BaSrTi2O6 (P4/mmm) (at 12 GPa) was studied in rigid-ion Morse (force field), where its volume equals 11.7 Å^3/atom.